Calculations on the A15 Cr₃Si(110) surface (outermost layer a half layer of Cr, subsurface Cr and Si) with r2SCAN yield a moment within spheres of topmost atoms (Cr) of 2.77 μB.
Calculations on the Th2S3-type Ti₂O₃(100) surface (outermost layer O, subsurface Ti) with r2SCAN+U yield a moment within spheres of topmost atoms (Ti) of 0.02 μB.
With r2SCAN, we obtain for the D019 MoCo₃(101̄1) surface (outermost layer 2 Co, subsurface MoCo) a moment within spheres of topmost atoms (Co) of 1.83 μB.
Calculations on the (001) surface of Cu2FeSiSe4 (space group I-42m) (ending in half a plane of Cu over 2 Se) with r2SCAN yield a moment within spheres of topmost atoms (Fe) of 3.31 μB.
With r2SCAN, we obtain for the (011̄2) surface plane of sodium vanadium selenide (NaVSe₂) (space group R3̄m, #166) (outermost layer Se, subsurface NaV) a moment within spheres of topmost atoms (V) of 1.65 μB.
With r2SCAN+U, we obtain for the (101) surface plane of barium vanadium oxide (BaV₄O₉) (space group P2/c, #13) (outermost layer a half layer of BaO₅, subsurface 2 O) a moment within spheres of topmost atoms (V) of 0.65 μB.
With r2SCAN+U, we obtain for the (10-14) surface of MoF3 (space group R-3c) (ending in F over MoF) a moment within spheres of topmost atoms (Mo) of 1.53 μB.
Calculations on the YbSb₂S₄(001) surface (space group Pnma, #62) (outermost layer Sb, subsurface S and S) with r2SCAN yield a moment within spheres of topmost atoms (Yb) of 0.57 μB.
Calculations on the (011) surface plane of iron oxide (Fe₃O₄) (space group Imma, #74) (outermost layer a half layer of Fe, subsurface Fe and 4 O) with r2SCAN yield a moment within spheres of topmost atoms (Fe) of 3.11 μB.
Calculations on the (112) surface of CoIr3 (space group I4/mmm) (ending in CoIr3 over CoIr3) with r2SCAN yield a moment within spheres of topmost atoms (Co) of 2.16 μB.
With r2SCAN, we obtain for the (010) surface plane of cobalt boride (Co₂B) (space group Fddd, #70) (outermost layer Co, subsurface Co₂B₂) a moment within spheres of topmost atoms (Co) of 1.87 μB.
Calculations on the (110) surface plane of tetragonal V₂O(PO₄) (outermost layer a half layer of OP, subsurface V₂O₄) with r2SCAN yield a moment within spheres of topmost atoms (V) of 1.50 μB.